First-principles data

formula	symmetry	method	N(E<sub>F</sub>) [per eV per atom]
Ni<sub>6</sub>GaSn intermetallic	P-6m2	r²SCAN	0.59
ScZrNi intermetallic	Pnma	r²SCAN	0.71
zirconium antimonide (Zr<sub>5</sub>Sb)	Cmmm	r²SCAN	1.13
manganese iron aluminum carbide (Mn<sub>2</sub>FeAlC)	P4/mmm	r²SCAN	0.32
scandium nickel telluride (Sc<sub>5</sub>NiTe<sub>2</sub>)	Pbam	r²SCAN	0.83
Ta3Sn	P4/mmm	r²SCAN	0.90
zirconium tin carbide (Zr<sub>4</sub>SnC<sub>2</sub>)	Cmcm	r²SCAN	0.39
VWFe intermetallic	P4/nmm	r²SCAN	0.44
ordered Zr<sub>1.5</sub>Ti<sub>0.5</sub>Sn	Ibam	r²SCAN	0.58
Sc<sub>3</sub>MgHf intermetallic	P2<sub>1</sub>/m	r²SCAN	1.01
iron rhodium arsenide (Fe<sub>3</sub>RhAs<sub>4</sub>)	Pm	r²SCAN	0.37
strontium zinc silicide (Sr<sub>3</sub>Zn<sub>4</sub>Si<sub>4</sub>)	Immm	r²SCAN	0.29